First-principles data

| Formula | Space group | System | Theory | Remark | Result |
|---|---|---|---|---|---|
| In3AlAs4 | R3m | +1.6% uniaxial strain along [11-20] | r²SCAN | - | lattice constant c 41.50 Å; density 5.119 g/cm³; mean distance to the nearest neighbour 2.569 Å; shortest distance from In to its first shell of neighbours 2.620 Å; longest distance from In to its first shell of neighbours 2.656 Å; mean transverse strain -0.427 % |
| monoclinic Ba2La2O2SeS2 | C2/m | - | r²SCAN | - | density 4.985 g/cm³; mean distance to the nearest neighbour 2.524 Å; lattice constant a 13.89 Å; lattice constant b 4.268 Å; lattice constant c 9.894 Å; β of the conventional cell 124.3 ° |
| LaPt2Ga | R-3m | - | PET-OMAD-S (machine-learned potential) | - | shear modulus (Hill average) 23.10 GPa; Young's modulus (Hill average) 64.44 GPa; elastic constant C11 154.1 GPa; elastic constant C12 88.87 GPa; elastic constant C13 75.95 GPa; elastic constant C33 133.2 GPa |
| cubic KLi3TiS4 | P-43m | - | GGA-PBEsol | - | static dielectric constant 5.6 |
| cubic LaPtSb | F-43m | - | LDA | - | formation energy -1.14 eV per atom |
| monoclinic Sr2ZnAsBi | P2_1/m | - | PET-OMAD-S+D3(BJ) (machine-learned potential) | - | bulk modulus 32 GPa |
| monoclinic W2V2Si3Ge | Pm | fixed W2Ti2Si3Ge cell | HSE | - | calculated band gap 0.00 eV |
| tetragonal RhPdZnAl | P4mm | ε_[110] = -1.5%, uniaxial | HSE | - | volume 13.6 Å³ per atom |
| ScGaAlN3 | Imm2 | - | HSE | - | calculated band gap 2.97 eV |
| tetragonal HfPdCuGe2 | I-4m2 | - | GGA-PBEsol | - | volume 15.7 Å³ per atom |
| tetragonal LaAuSb2 | P4/nmm | - | GGA-PBEsol | doubtful | density of states within about 0.2 eV of the Fermi level 0.302 states/eV per atom |
| tetragonal HfZrPb | P4/nmm | fixed HfZrSn cell | HSEsol | - | calculated band gap 0.00 eV |
| tetragonal CdZnSn2Sb4 | I-4 | under 4.5 GPa pressure | GGA-PBEsol | - | lowest optical phonon at the zone centre (negative if imaginary) 18.10 cm⁻¹ |
| orthorhombic Cd6Te5S | I222 | - | optB88-vdW | doubtful: it includes the strain energy of another functional's geometry | formation energy -0.36 eV per atom |
| InAuI2 | C2/m | +0.5% uniaxial strain along [100] | B1WC | - | calculated band gap 1.11 eV |
| Lu2ZrInO | P4/mmm | on the lattice of Y2ZrInO | HSEsol+SOC | - | density of states within about 0.2 eV of the Fermi level 0.641 states/eV per atom |
| cubic MgAl2Se4 | Fd-3m | - | GGA-PBEsol | - | mean electron effective mass 0.36 electron masses |
| ScTiPt2 | P4/mmm | - | PET-OMat-S (machine-learned potential) | - | volume 17.2 Å³ per atom |
| orthorhombic La2InGa3Al4 | Amm2 | - | GGA-PBEsol | - | density 5.667 g/cm³; mean distance to the nearest neighbour 2.717 Å; lattice constant a 6.103 Å; lattice constant b 6.093 Å; lattice constant c 11.19 Å; mean distance from Ga to its 5 nearest neighbours 2.593 Å |
| rhombohedral GeSn2S6 | R-3 | - | LDA | - | mean electron effective mass 0.40 electron masses |
| hexagonal SrAg5 | P6/mmm | - | HSE | without LO-TO splitting | highest zone-center phonon frequency 172 cm⁻¹ |
| trigonal TiMoSi3C5 | P3m1 | -1% (0001) biaxial strain | GGA-PBEsol | - | density of states within about 0.2 eV of the Fermi level 0.332 states/eV per atom; energy relative to the unstrained cell 3.255 meV/atom; mean in-plane stress, positive in tension -4.617 GPa |
| tetragonal Au2Cu2InSn | I4mm | - | GGA-PBEsol | - | density of states within about 0.2 eV of the Fermi level 0.285 states/eV per atom |
| tetragonal WVMoCr | P4mm | - | GGA-PBEsol | - | volume 13.8 Å³ per atom |
| tetragonal Sr2CaAg3 | P4/mmm | - | SevenNet-0 (machine-learned potential) | - | lowest optical phonon at the zone centre (negative if imaginary) 39.90 cm⁻¹ |
| Ti5Pb | Cmmm | - | HSE | - | calculated band gap 0.00 eV |
| cubic Pt3Rh | Pm-3m | - | GGA-PBEsol | - | lowest optical phonon at the zone centre (negative if imaginary) 132.1 cm⁻¹; electron-phonon coupling constant λ 0.484; electrons' mean free path at 300 K 5.161 nm |
| tetragonal CSi2 | I-4m2 | - | LDA | - | volume 12.6 Å³ per atom |
| tetragonal Ru2NiAl3 | P4/mmm | - | GGA-PBEsol | - | resistivity from phonons at 300 K (in the basal plane) 9.601 μΩ cm; resistivity from phonons at 300 K (along c) 16.48 μΩ cm; electron-phonon coupling constant λ 0.269; electrons' mean free path at 300 K 9.896 nm |
| hexagonal RbZn5 | P6/mmm | - | r²SCAN | - | formation energy 0.10 eV per atom |
| monoclinic CuAgAl10 | C2/m | - | r2SCAN+rVV10 | - | volume 15.5 Å³ per atom |
| hexagonal ScTa3 | P6_3/mmc | - | r2SCAN+SOC | - | volume 19.6 Å³ per atom |